| Crystal | Space group | Case | Functional | Result |
|---|---|---|---|---|
| WRu₃ | Pm-3m, cubic | - | HISS+SOC | density of electronic states g(E) within roughly 0.2 eV on either side of the Fermi level 0.683 states/eV per atom; Fermi velocity averaged over the Fermi surface 5.895 10⁵ m/s |
| NiB4 | R-3m | -1% biaxial strain in the (0001) plane | HSE06 | density of electronic states g(E) within roughly 0.2 eV on either side of the Fermi level 0.097 states/eV per atom; strain energy Es 1.867 meV atom⁻¹; mean in-plane stress (negative in compression) -4.289 GPa |